Relaxed structures from a DFT study of Cr at the coincidence interface of Ru(0001) with Ti-terminated TiN(111)

They can include metastable forms and reference structures, such as a clean host or a free molecule. Learned potentials proposed many of the starting structures, and made any amorphous part.

A periodic cell (CrN39Ru95Ti52, net moment 1.1 μB), relaxed in r2SCAN with the first 42 atoms held:
187
Lattice="10.8172 0 0 -5.4086 9.368 0 5.4086 -3.1227 22.3658" pbc="T T T"
N 11.245 -1.65 18.346
N 12.058 1.209 18.323
N 4.123 1.935 18.346
N 9.988 3.342 18.346
N 8.332 -2.351 18.398
N 14.12 -0.964 18.357
N 6.186 -0.238 18.398
N 9.146 0.509 18.357
N 7.038 2.648 18.37
N 2.091 4.081 18.357
N 4.997 4.837 18.37
N 7.913 5.509 18.37
N 0.021 6.216 18.398
Ti 4.906 -1.505 19.528
Ti 7.875 -0.608 19.528
Ti 10.822 0.037 19.503
Ti 2.873 0.724 19.503
Ti 5.772 1.468 19.542
Ti 11.661 2.865 19.503
Ti 6.649 4.332 19.535
Ti 9.567 5.004 19.542
Ti 1.758 5.74 19.528
Ti 4.608 6.523 19.542
Ti 12.869 -2.195 19.551
Ti 8.705 2.208 19.551
Ti 3.782 3.613 19.551
Ru 5.323 3.512 21.736
Ru 8.022 3.593 21.736
Ru 6.603 5.89 21.736
Ru 10.685 -1.152 21.754
Ru 13.416 -1.059 21.762
Ru 3.972 1.2 21.754
Ru 6.758 1.179 21.762
Ru 9.415 1.167 21.762
Ru 12.058 1.209 21.77
Ru 2.526 3.518 21.762
Ru 10.7 3.578 21.754
Ru 3.865 5.813 21.762
Ru 9.325 6.002 21.762
Ru 8.022 -1.197 21.864
Ru 5.342 -1.083 21.864
Ru 1.175 5.907 21.864
Ru 5.277 0.407 1.537
Ru 7.973 0.439 1.533
Ru 3.95 2.762 1.549
Ru 6.638 2.765 1.524
Ru -0.084 5.107 1.531
Ru 2.611 5.132 1.532
Ru 5.296 5.125 1.522
Ru 8.008 5.105 1.526
Ru -1.46 7.428 1.533
Ru 1.238 7.454 1.503
Ru 3.934 7.482 1.532
Ru 2.587 0.4 1.586
Ru 10.682 0.446 1.589
Ru 1.265 2.782 1.585
Ru 9.354 2.78 1.553
Ru 6.635 7.453 1.552
Ru 6.639 -0.358 3.642
Ru 9.329 -0.349 3.65
Ru 5.301 1.977 3.644
Ru -1.463 4.343 3.644
Ru 3.947 4.335 3.645
Ru 6.647 4.332 3.641
Ru -2.82 6.666 3.646
Ru -0.107 6.671 3.648
Ru 2.587 6.68 3.646
Ru 5.282 6.673 3.647
Ru 1.227 -0.361 3.675
Ru 3.95 -0.372 3.656
Ru -0.118 2.001 3.669
Ru 2.602 1.986 3.673
Ru 7.991 1.993 3.658
Ru 1.251 4.349 3.656
Ru 2.591 0.417 5.794
Ru 5.3 0.428 5.825
Ru 7.989 0.445 5.819
Ru 10.684 0.435 5.798
Ru 1.243 2.779 5.795
Ru 3.963 2.768 5.814
Ru 6.654 2.773 5.82
Ru 9.333 2.787 5.813
Ru -0.12 5.118 5.822
Ru 2.599 5.113 5.818
Ru 5.296 5.105 5.821
Ru 7.988 5.112 5.822
Ru -1.475 7.444 5.819
Ru 6.63 7.438 5.812
Ru 1.235 7.456 5.823
Ru 3.934 7.453 5.822
Ru 3.935 -0.362 7.915
Ru 12.024 -0.361 7.882
Ru 6.652 -0.339 7.943
Ru 9.34 -0.336 7.918
Ru 2.611 1.973 7.878
Ru 5.325 1.981 7.937
Cr 8.019 2.007 7.943
Ru 10.691 2.013 7.883
Ru 1.246 4.334 7.913
Ru 3.948 4.307 7.931
Ru 9.332 4.353 7.937
Ru -0.127 6.682 7.942
Ru 2.586 6.661 7.942
Ru 5.273 6.655 7.934
Ru 7.967 6.681 7.935
Ru 6.652 4.327 7.962
Ru 2.54 0.382 9.968
Ru 10.676 0.499 9.974
Ru 1.302 2.758 9.96
Ru 5.285 0.358 10.073
Ru 8.011 0.469 10.076
Ru 3.968 2.664 10.067
Ru 6.71 2.77 10.092
Ru 9.44 2.863 10.085
Ru 2.592 5.085 10.077
Ru 5.271 5.075 10.091
Ru -0.046 5.151 10.066
Ru 7.97 5.151 10.095
Ru -1.494 7.467 10.077
Ru 1.235 7.456 10.057
Ru 3.879 7.494 10.066
Ru 6.533 7.488 10.069
Ti 5.019 -1.431 12.328
Ti 7.891 -0.738 12.314
Ti 10.835 -0.096 12.306
Ti 2.988 0.797 12.304
Ti 5.841 1.488 12.285
Ti 8.691 2.139 12.286
Ti 0.727 2.922 12.304
Ti 3.734 3.66 12.289
Ti 6.651 4.33 12.293
Ti 9.519 5.051 12.283
Ti 1.639 5.799 12.327
Ti 4.596 6.456 12.281
Ti 7.528 7.195 12.29
N 12.524 -0.468 13.435
N 10.377 1.646 13.436
N 2.463 2.446 13.433
N 9.562 -1.214 13.474
N 4.592 0.258 13.477
N 7.465 0.944 13.488
N 5.387 3.153 13.461
N 8.303 3.825 13.464
N 0.392 4.581 13.475
N 3.312 5.321 13.486
N 6.262 6.013 13.461
N -1.641 6.728 13.487
N 1.246 7.457 13.507
Ti 12.061 1.208 14.634
Ti 11.239 -1.675 14.67
Ti 3.329 -0.953 14.665
Ti 6.225 -0.237 14.68
Ti 9.145 0.482 14.665
Ti 4.149 1.941 14.67
Ti 7.049 2.641 14.676
Ti 9.972 3.36 14.67
Ti 2.07 4.095 14.664
Ti 4.986 4.829 14.675
Ti 7.914 5.525 14.675
Ti 0.002 6.243 14.68
Ti 2.91 6.985 14.679
N 12.902 -2.158 15.91
N 4.987 -1.438 15.935
N 7.895 -0.712 15.934
N 10.815 0.006 15.897
N 2.906 0.732 15.897
N 5.807 1.453 15.922
N 8.721 2.162 15.91
N 11.64 2.888 15.897
N 3.736 3.622 15.91
N 6.65 4.331 15.916
N 9.565 5.04 15.922
N 1.661 5.775 15.934
N 4.579 6.501 15.922
Ti 6.65 -1.914 17.197
Ti 9.564 -1.189 17.167
Ti 12.485 -0.47 17.151
Ti 4.564 0.247 17.168
Ti 7.471 0.97 17.161
Ti 10.391 1.678 17.151
Ti 2.482 2.418 17.152
Ti 5.386 3.139 17.158
Ti 8.315 3.832 17.156
Ti 0.412 4.568 17.168
Ti 3.329 5.301 17.162
Ti 6.25 6.022 17.156
Ti 9.151 6.722 17.162

A periodic cell (CrN39Ru95Ti52, net moment 0.9 μB), relaxed in r2SCAN with the first 42 atoms held:
187
Lattice="10.8172 0 0 -5.4086 9.368 0 5.4086 -3.1227 22.3658" pbc="T T T"
N 11.245 -1.65 18.346
N 12.058 1.209 18.323
N 4.123 1.935 18.346
N 9.988 3.342 18.346
N 8.332 -2.351 18.398
N 14.12 -0.964 18.357
N 6.186 -0.238 18.398
N 9.146 0.509 18.357
N 7.038 2.648 18.37
N 2.091 4.081 18.357
N 4.997 4.837 18.37
N 7.913 5.509 18.37
N 0.021 6.216 18.398
Ti 4.906 -1.505 19.528
Ti 7.875 -0.608 19.528
Ti 10.822 0.037 19.503
Ti 2.873 0.724 19.503
Ti 5.772 1.468 19.542
Ti 11.661 2.865 19.503
Ti 6.649 4.332 19.535
Ti 9.567 5.004 19.542
Ti 1.758 5.74 19.528
Ti 4.608 6.523 19.542
Ti 12.869 -2.195 19.551
Ti 8.705 2.208 19.551
Ti 3.782 3.613 19.551
Ru 5.323 3.512 21.736
Ru 8.022 3.593 21.736
Ru 6.603 5.89 21.736
Ru 10.685 -1.152 21.754
Ru 13.416 -1.059 21.762
Ru 3.972 1.2 21.754
Ru 6.758 1.179 21.762
Ru 9.415 1.167 21.762
Ru 12.058 1.209 21.77
Ru 2.526 3.518 21.762
Ru 10.7 3.578 21.754
Ru 3.865 5.813 21.762
Ru 9.325 6.002 21.762
Ru 8.022 -1.197 21.864
Ru 5.342 -1.083 21.864
Ru 1.175 5.907 21.864
Ru 5.277 0.407 1.537
Ru 7.974 0.438 1.531
Ru 6.637 2.766 1.522
Ru -0.083 5.109 1.534
Ru 2.61 5.132 1.536
Ru 5.297 5.125 1.523
Ru 8.009 5.106 1.526
Ru -1.457 7.427 1.533
Ru 1.237 7.455 1.507
Ru 3.934 7.483 1.532
Ru 2.588 0.401 1.585
Ru 10.682 0.446 1.586
Ru 1.266 2.782 1.585
Ru 3.951 2.763 1.551
Ru 9.356 2.782 1.551
Ru 6.635 7.454 1.55
Ru 6.641 -0.357 3.644
Ru 5.301 1.98 3.648
Ru 7.993 1.994 3.645
Ru -1.462 4.344 3.645
Ru 3.949 4.336 3.646
Ru 6.646 4.332 3.645
Ru -2.819 6.666 3.643
Ru 2.587 6.681 3.644
Ru 5.283 6.675 3.647
Ru 1.228 -0.36 3.674
Ru 3.951 -0.372 3.652
Ru 9.33 -0.348 3.653
Ru -0.117 2.002 3.673
Ru 2.603 1.986 3.673
Ru 1.252 4.351 3.653
Ru -0.107 6.674 3.66
Ru 2.592 0.417 5.797
Ru 5.298 0.423 5.824
Ru 7.989 0.441 5.821
Ru 10.688 0.435 5.794
Ru 1.245 2.783 5.794
Ru 3.962 2.769 5.813
Ru 6.651 2.78 5.819
Ru 9.342 2.794 5.813
Ru -0.116 5.132 5.822
Ru 2.598 5.115 5.82
Ru 5.295 5.108 5.82
Ru 7.991 5.117 5.821
Ru -1.465 7.443 5.823
Ru 6.632 7.44 5.814
Ru 1.23 7.452 5.821
Ru 3.933 7.454 5.822
Ru 3.941 -0.365 7.919
Ru 6.645 -0.35 7.945
Ru 12.025 -0.359 7.881
Ru 9.341 -0.34 7.916
Ru 2.608 1.978 7.879
Ru 5.317 1.983 7.934
Ru 8.014 2.017 7.932
Ru 10.702 2.021 7.881
Ru 1.243 4.346 7.917
Ru 3.949 4.308 7.931
Ru 9.345 4.374 7.933
Ru 2.579 6.661 7.941
Ru 5.27 6.657 7.933
Ru 7.974 6.68 7.936
Ru 6.644 4.335 7.96
Cr -0.128 6.691 7.956
Ru 2.535 0.388 9.967
Ru 10.677 0.502 9.972
Ru 1.299 2.764 9.962
Ru 5.28 0.354 10.074
Ru 8.014 0.456 10.072
Ru 3.965 2.663 10.069
Ru 6.687 2.778 10.095
Ru 9.428 2.859 10.067
Ru 2.589 5.092 10.078
Ru 5.268 5.073 10.096
Ru -0.056 5.175 10.064
Ru 7.969 5.155 10.094
Ru -1.503 7.459 10.076
Ru 1.231 7.459 10.056
Ru 3.875 7.5 10.065
Ru 6.53 7.49 10.067
Ti 5.023 -1.437 12.325
Ti 7.887 -0.748 12.321
Ti 10.837 -0.101 12.303
Ti 2.99 0.795 12.303
Ti 5.843 1.486 12.282
Ti 8.695 2.137 12.288
Ti 0.728 2.915 12.301
Ti 3.736 3.657 12.291
Ti 6.652 4.329 12.297
Ti 9.516 5.048 12.283
Ti 1.641 5.791 12.333
Ti 4.597 6.453 12.279
Ti 7.528 7.192 12.288
N 12.524 -0.471 13.433
N 10.378 1.642 13.434
N 2.464 2.443 13.433
N 9.562 -1.216 13.474
N 4.591 0.254 13.476
N 7.466 0.941 13.485
N 5.388 3.151 13.463
N 8.303 3.822 13.463
N 0.391 4.577 13.472
N 3.313 5.318 13.488
N 6.262 6.012 13.462
N -1.641 6.724 13.486
N 1.244 7.451 13.508
Ti 12.061 1.206 14.633
Ti 11.239 -1.677 14.67
Ti 3.329 -0.956 14.663
Ti 6.225 -0.238 14.68
Ti 9.146 0.481 14.663
Ti 4.15 1.939 14.671
Ti 7.051 2.638 14.676
Ti 9.972 3.359 14.669
Ti 2.07 4.092 14.664
Ti 4.985 4.829 14.676
Ti 7.914 5.521 14.675
Ti 0.001 6.242 14.681
Ti 2.909 6.983 14.681
N 12.902 -2.159 15.91
N 4.987 -1.439 15.934
N 7.895 -0.713 15.934
N 10.815 0.005 15.897
N 2.906 0.73 15.897
N 5.808 1.451 15.921
N 8.721 2.16 15.909
N 11.64 2.886 15.897
N 3.736 3.621 15.91
N 6.65 4.33 15.916
N 9.565 5.039 15.922
N 1.661 5.773 15.935
N 4.58 6.5 15.922
Ti 6.65 -1.915 17.198
Ti 9.564 -1.189 17.167
Ti 12.485 -0.47 17.15
Ti 4.564 0.247 17.167
Ti 7.471 0.969 17.162
Ti 10.391 1.677 17.15
Ti 2.482 2.418 17.152
Ti 5.386 3.138 17.157
Ti 8.315 3.831 17.156
Ti 0.412 4.567 17.168
Ti 3.329 5.301 17.162
Ti 6.25 6.022 17.157
Ti 9.151 6.721 17.162

A periodic cell (CrN39Ru95Ti52, net moment 1.6 μB), relaxed in r2SCAN with the first 42 atoms held:
187
Lattice="10.8172 0 0 -5.4086 9.368 0 5.4086 -3.1227 22.3658" pbc="T T T"
N 11.245 -1.65 18.346
N 12.058 1.209 18.323
N 4.123 1.935 18.346
N 9.988 3.342 18.346
N 8.332 -2.351 18.398
N 14.12 -0.964 18.357
N 6.186 -0.238 18.398
N 9.146 0.509 18.357
N 7.038 2.648 18.37
N 2.091 4.081 18.357
N 4.997 4.837 18.37
N 7.913 5.509 18.37
N 0.021 6.216 18.398
Ti 4.906 -1.505 19.528
Ti 7.875 -0.608 19.528
Ti 10.822 0.037 19.503
Ti 2.873 0.724 19.503
Ti 5.772 1.468 19.542
Ti 11.661 2.865 19.503
Ti 6.649 4.332 19.535
Ti 9.567 5.004 19.542
Ti 1.758 5.74 19.528
Ti 4.608 6.523 19.542
Ti 12.869 -2.195 19.551
Ti 8.705 2.208 19.551
Ti 3.782 3.613 19.551
Ru 5.323 3.512 21.736
Ru 8.022 3.593 21.736
Ru 6.603 5.89 21.736
Ru 10.685 -1.152 21.754
Ru 13.416 -1.059 21.762
Ru 3.972 1.2 21.754
Ru 6.758 1.179 21.762
Ru 9.415 1.167 21.762
Ru 12.058 1.209 21.77
Ru 2.526 3.518 21.762
Ru 10.7 3.578 21.754
Ru 3.865 5.813 21.762
Ru 9.325 6.002 21.762
Ru 8.022 -1.197 21.864
Ru 5.342 -1.083 21.864
Ru 1.175 5.907 21.864
Ru 5.275 0.406 1.533
Ru 7.973 0.437 1.537
Ru 6.636 2.765 1.522
Ru 9.355 2.781 1.549
Ru -0.086 5.107 1.533
Ru 2.61 5.132 1.532
Ru 5.295 5.125 1.522
Ru 8.007 5.105 1.523
Ru -1.461 7.427 1.531
Ru 1.238 7.454 1.504
Ru 3.932 7.482 1.533
Ru 2.586 0.401 1.585
Ru 10.681 0.446 1.586
Ru 1.264 2.782 1.586
Ru 3.949 2.762 1.55
Ru 6.635 7.453 1.55
Ru 6.639 -0.359 3.645
Ru 5.298 1.978 3.647
Ru 7.99 1.994 3.645
Ru -1.463 4.343 3.645
Ru 3.946 4.335 3.646
Ru 6.643 4.333 3.642
Ru -2.822 6.667 3.645
Ru -0.11 6.671 3.645
Ru 2.585 6.68 3.648
Ru 5.281 6.673 3.646
Ru 1.227 -0.361 3.672
Ru 3.946 -0.373 3.653
Ru 9.327 -0.35 3.652
Ru -0.12 2.002 3.673
Ru 2.601 1.985 3.674
Ru 1.25 4.348 3.655
Ru 2.587 0.416 5.795
Ru 5.293 0.43 5.816
Ru 7.987 0.439 5.823
Ru 10.685 0.437 5.792
Ru 1.241 2.778 5.796
Ru 3.96 2.767 5.816
Ru 6.642 2.777 5.812
Ru 9.343 2.791 5.803
Ru -0.12 5.12 5.819
Ru 2.597 5.115 5.821
Ru 5.292 5.105 5.821
Ru 7.984 5.115 5.819
Ru -1.479 7.445 5.818
Ru 3.928 7.448 5.814
Ru 6.627 7.44 5.814
Ru 1.235 7.452 5.812
Ru 3.93 -0.363 7.914
Ru 6.649 -0.352 7.933
Ru 12.018 -0.361 7.883
Ru 9.336 -0.346 7.912
Ru 2.606 1.971 7.882
Ru 5.318 1.977 7.942
Ru 8.014 2.012 7.931
Ru 10.696 2.016 7.892
Ru 1.244 4.333 7.912
Ru 3.947 4.304 7.933
Ru 9.338 4.359 7.929
Ru -0.131 6.681 7.938
Ru 5.265 6.657 7.934
Ru 7.96 6.68 7.936
Ru 6.641 4.329 7.957
Ru 2.581 6.664 7.952
Ru 2.535 0.378 9.97
Cr 7.999 0.478 9.98
Ru 10.652 0.501 9.992
Ru 1.296 2.757 9.966
Ru 5.282 0.348 10.079
Ru 3.967 2.657 10.072
Ru 6.685 2.768 10.1
Ru 9.435 2.869 10.07
Ru -0.05 5.149 10.068
Ru 2.588 5.082 10.075
Ru 5.268 5.072 10.099
Ru 7.965 5.149 10.094
Ru -1.498 7.461 10.075
Ru 1.228 7.451 10.059
Ru 3.859 7.496 10.084
Ru 6.518 7.491 10.073
Ti 5.02 -1.428 12.329
Ti 7.895 -0.759 12.335
Ti 10.838 -0.101 12.311
Ti 2.988 0.797 12.305
Ti 5.839 1.495 12.282
Ti 8.699 2.145 12.292
Ti 0.73 2.92 12.307
Ti 3.737 3.659 12.294
Ti 6.655 4.335 12.301
Ti 9.522 5.055 12.283
Ti 1.642 5.795 12.328
Ti 4.601 6.452 12.286
Ti 7.529 7.197 12.29
N 12.526 -0.469 13.44
N 10.38 1.644 13.438
N 2.464 2.445 13.437
N 9.564 -1.217 13.479
N 4.591 0.258 13.479
N 7.465 0.942 13.477
N 5.389 3.154 13.466
N 8.307 3.826 13.465
N 0.394 4.581 13.476
N 3.314 5.319 13.489
N 6.266 6.014 13.466
N -1.639 6.728 13.489
N 1.249 7.458 13.507
Ti 12.061 1.208 14.637
Ti 11.238 -1.677 14.673
Ti 3.33 -0.954 14.666
Ti 6.229 -0.232 14.679
Ti 9.144 0.485 14.665
Ti 4.15 1.94 14.672
Ti 7.054 2.635 14.671
Ti 9.973 3.362 14.671
Ti 2.072 4.094 14.666
Ti 4.988 4.829 14.68
Ti 7.917 5.524 14.677
Ti 0.005 6.245 14.68
Ti 2.91 6.982 14.686
N 12.903 -2.158 15.912
N 4.989 -1.437 15.935
N 7.895 -0.711 15.935
N 10.815 0.006 15.899
N 2.906 0.732 15.899
N 5.809 1.453 15.922
N 8.722 2.162 15.91
N 11.641 2.887 15.898
N 3.736 3.622 15.911
N 6.652 4.33 15.916
N 9.567 5.042 15.923
N 1.662 5.775 15.936
N 4.581 6.5 15.924
Ti 6.65 -1.913 17.199
Ti 9.564 -1.188 17.168
Ti 12.486 -0.47 17.152
Ti 4.564 0.247 17.168
Ti 7.471 0.97 17.162
Ti 10.392 1.678 17.151
Ti 2.482 2.418 17.153
Ti 5.386 3.139 17.158
Ti 8.314 3.831 17.155
Ti 0.413 4.568 17.168
Ti 3.329 5.302 17.162
Ti 6.25 6.023 17.158
Ti 9.152 6.722 17.163

A slab (CrN39Ru95Ti52, net moment 8.7 μB), relaxed in r2SCAN with the first 42 atoms held:
187
Lattice="10.8172 0 0 -5.4086 9.368 0 0 0 33.02" pbc="T T F"
N 9.146 0.509 12.517
N 1.241 1.209 12.483
N 4.123 1.935 12.506
N 7.038 2.648 12.53
N -0.829 3.342 12.506
N 2.091 4.081 12.517
N 4.997 4.837 12.53
N -2.904 5.509 12.53
N 5.836 7.718 12.506
N -2.106 8.404 12.517
N 0.021 6.216 12.559
N 2.923 7.017 12.559
N 0.777 9.129 12.559
Ti 0.005 0.037 13.664
Ti 2.873 0.724 13.664
Ti 5.772 1.468 13.702
Ti 8.705 2.208 13.712
Ti 0.844 2.865 13.664
Ti 3.782 3.613 13.712
Ti 6.649 4.331 13.696
Ti -1.25 5.003 13.702
Ti 1.758 5.74 13.688
Ti 4.608 6.523 13.702
Ti -3.357 7.173 13.712
Ti -0.503 7.863 13.688
Ti 2.466 8.76 13.688
Ru 1.241 1.209 15.93
Ru 3.972 1.2 15.915
Ru 6.758 1.179 15.923
Ru 9.415 1.167 15.922
Ru 2.525 3.518 15.922
Ru 5.323 3.512 15.897
Ru -0.117 3.578 15.915
Ru 8.022 3.593 15.897
Ru 3.865 5.813 15.923
Ru 6.602 5.89 15.897
Ru -1.492 6.002 15.923
Ru 5.276 8.216 15.915
Ru -2.811 8.309 15.922
Ru 1.175 5.907 16.024
Ru 2.613 8.171 16.024
Ru -0.067 8.285 16.024
Ti 10.809 0.005 6.503
Ti 2.908 0.73 6.503
Ti 5.818 1.448 6.502
Ti 8.728 2.169 6.502
Ti 0.822 2.892 6.503
Ti 3.737 3.613 6.502
Ti 6.649 4.332 6.499
Ti -1.256 5.054 6.502
Ti 1.656 5.774 6.507
Ti 4.567 6.492 6.502
Ti -3.335 7.213 6.502
Ti -0.422 7.935 6.507
Ti 2.487 8.653 6.507
N 4.569 0.247 7.622
N 7.478 0.968 7.622
N -0.425 1.689 7.617
N 2.49 2.412 7.616
N 5.4 3.132 7.618
N 8.313 3.849 7.618
N 0.409 4.572 7.621
N 3.322 5.296 7.622
N 6.236 6.013 7.618
N -1.669 6.731 7.622
N 1.241 7.454 7.625
N 4.152 8.175 7.621
N -3.75 8.894 7.617
Ti 9.142 0.491 8.828
Ti 1.241 1.209 8.821
Ti 4.154 1.928 8.829
Ti 7.062 2.649 8.828
Ti -0.838 3.372 8.829
Ti 2.078 4.093 8.828
Ti 4.987 4.816 8.828
Ti -2.917 5.53 8.828
Ti -0.004 6.252 8.836
Ti 2.904 6.978 8.836
Ti 5.816 7.695 8.829
Ti -2.088 8.41 8.828
Ti 0.822 9.133 8.836
N 10.809 0.006 10.068
N 2.907 0.728 10.068
N 5.812 1.45 10.081
N 8.722 2.166 10.074
N 0.824 2.892 10.068
N 3.738 3.619 10.074
N 6.649 4.332 10.078
N -1.254 5.047 10.081
N 1.66 5.777 10.089
N 4.573 6.498 10.081
N -3.329 7.209 10.074
N -0.421 7.93 10.089
N 2.484 8.656 10.089
Ti 4.563 0.242 11.334
Ti 7.467 0.97 11.332
Ti -0.428 1.68 11.322
Ti 2.484 2.419 11.323
Ti 5.387 3.137 11.324
Ti 8.314 3.835 11.324
Ti 0.417 4.57 11.334
Ti 3.329 5.304 11.332
Ti 6.247 6.022 11.325
Ti -1.666 6.72 11.333
Ti 4.151 8.183 11.334
Ti -3.742 8.895 11.323
Ti 1.241 7.454 11.361
Ru -0.113 2.002 18.043
Ru 2.602 1.983 18.043
Ru 6.647 4.332 18.03
Ru -4.182 9.011 18.046
Ru 5.324 1.984 18.055
Ru 8.02 2.008 18.055
Ru 1.228 4.333 18.075
Ru 3.947 4.306 18.06
Ru -1.474 4.361 18.06
Ru 2.585 6.646 18.113
Ru -2.844 6.682 18.054
Ru -0.134 6.689 18.113
Ru 5.275 6.652 18.055
Ru -1.461 9.026 18.072
Ru 1.263 9.025 18.114
Ru 3.948 9.008 18.071
Ru 1.239 1.208 20.155
Ru 3.947 1.216 20.168
Ru 6.659 1.223 20.175
Ru 9.357 1.213 20.167
Ru 2.591 3.544 20.166
Ru 5.301 3.546 20.166
Ru -0.121 3.551 20.167
Ru 7.998 3.557 20.166
Ru -1.483 5.896 20.174
Ru 1.231 5.887 20.207
Ru 3.948 5.875 20.174
Ru 6.641 5.889 20.165
Ru -2.825 8.238 20.165
Ru -0.115 8.243 20.194
Ru 2.599 8.23 20.194
Ru 5.299 8.228 20.166
Ru -0.112 1.992 22.327
Ru 2.587 1.989 22.327
Ru 5.293 1.99 22.331
Ru 8.002 1.992 22.331
Ru -1.465 4.336 22.329
Ru 1.236 4.338 22.336
Ru 3.937 4.33 22.33
Ru 6.645 4.333 22.32
Ru -2.823 6.678 22.331
Ru -0.109 6.669 22.337
Ru 2.581 6.668 22.338
Ru 5.291 6.675 22.331
Ru -4.174 9.019 22.328
Ru -1.471 9.018 22.329
Ru 1.238 9.016 22.33
Ru 3.945 9.017 22.329
Ru 1.236 1.207 24.468
Ru 3.94 1.21 24.47
Ru 6.645 1.208 24.46
Ru 9.351 1.208 24.469
Ru -0.118 3.559 24.465
Ru 2.589 3.56 24.465
Ru 5.291 3.554 24.46
Ru 7.999 3.553 24.461
Ru -1.463 5.887 24.463
Cr 1.236 5.893 24.501
Ru 3.935 5.887 24.463
Ru 6.645 5.893 24.467
Ru -2.822 8.238 24.467
Ru -0.108 8.232 24.467
Ru 2.581 8.232 24.468
Ru 5.296 8.237 24.468
Ru -0.127 1.985 26.507
Ru 2.6 1.987 26.506
Ru 5.293 1.992 26.509
Ru 7.999 1.991 26.509
Ru -1.475 4.328 26.509
Ru 3.946 4.33 26.509
Ru 6.647 4.334 26.508
Ru 1.236 4.365 26.483
Ru -2.83 6.667 26.508
Ru -0.087 6.659 26.483
Ru 2.559 6.656 26.483
Ru 5.306 6.666 26.508
Ru -4.17 9.014 26.516
Ru -1.465 9.029 26.506
Ru 1.239 9.021 26.507
Ru 3.942 9.027 26.506
